First-principles data

Sr₃ZrO₅ (P1̄); DFT (r2SCAN); net magnetic moment μ 0.00 μB per atom
Mn₅GaN₂ (Cmcm); DFT (r2SCAN); net magnetic moment μ 0.81 μB per atom
Tc₄Os₃Al (Pmm2); DFT (r2SCAN); net magnetic moment μ 0.00 μB per atom
Mn₇W₂N₉ (P2₁); DFT (r2SCAN); net magnetic moment μ 0.00 μB per atom
Mn2RhCu3 (P4/mmm); DFT (r2SCAN); net magnetic moment μ 0.05 μB per atom
SnO₂ (I4/m); DFT (r2SCAN); net magnetic moment μ 0.00 μB per atom
Na₂V₂(PO₄)(SO₄)F₃ (F222); r²SCAN+U; net magnetic moment μ 0.00 μB per atom
Al₂GeO₅ (Pnnm); r²SCAN+U; net magnetic moment μ 0.00 μB per atom
Ba3Sc2P4 (R-3m); DFT (r2SCAN) (remark: the magnetic order is undecided); net magnetic moment μ 0.05 μB per atom
chalcopyrite In₀.₅Al₀.₅As; DFT (r2SCAN); net magnetic moment μ 0.00 μB per atom
CuAuSe (I41/a); r²SCAN+rVV10; net magnetic moment μ 0.00 μB per atom
ordered Cs₀.₇₅Li₀.₂₅Ge (Pnma); hybrid DFT (HSE06); net magnetic moment μ 0.00 μB per atom
ZnZrWO₆ (Pbcn); r²SCANh; net magnetic moment μ 0.00 μB per atom
Ag₂TaSbO₆ (Pmn2₁); r²SCAN+rVV10; net magnetic moment μ 0.00 μB per atom
NaTlRhMo2O3(PO4)3 (Pmmn); r²SCAN+U; net magnetic moment μ 0.00 μB per atom
Ti4CrFeC4H2 (P4mm); DFT (r2SCAN); net magnetic moment μ 0.00 μB per atom